First-principles data

formula & case & functional & remark & energy change on adsorption of the intact molecule (negative if bound) [eV] \\
\hline
a-Si$_3$N$_4$ slab terminated by NH$_2$ (4.3 nm⁻²) and NH (4.3 nm⁻²) & Mo(CO)6 adsorbed on a full inhibitor layer of benzotriazole (bound by benzotriazole + NH2* → C6H4N3* + NH3; 3.4 per nm²), A = 1.16 nm² per cell & optB88-vdW//r2SCAN+rVV10 & not checked against measurements; one patch of a glass that a learned potential made; the slab has a lower form & -0.81 \\
OH-terminated amorphous TiO$_2$ (4.1 OH nm⁻²) & acetylacetone (enol) adsorbed, A = 1.46 nm² per cell & HSE06-D3(BJ)//r2SCAN+rVV10 & not checked against measurements; one patch of a glass that a learned potential made & -1.18 \\